Simulation summary

polar orthorhombic (Pca21) HfO2 with La on 3.12% of the cation sites, Gd on 3.12% of the cation sites and compensating vacancies on 1.56% of the O sites (stress-free, one quasi-random Hf30LaGdO63 cell) was studied in DFT-HSE06 (remark: not checked against measurements), where its bulk modulus (Voigt–Reuss–Hill average) equals 205 GPa and its GH equals 108 GPa.

An F atom (in a molecule with no bond to the surface; bonded to Cl; accepting an H bond from O; one of 2 alike) of intact adsorbed ClF3 on amorphous SiO2 surface at a coverage of 4.1 OH per nm² (θ = 0.69 nm⁻²) was studied in r2SCAN+rVV10 (remark: one small patch, and a learned potential made the glass; the surface is metastable, as it has a lower form), where its d(F–Cl) equals 1.80 angstrom, its H···acceptor distance of the hydrogen bond accepted from O equals 1.77 angstrom and its vertical offset Δz from the highest non-H atom of the pre-adsorption surface equals -1.1 angstrom.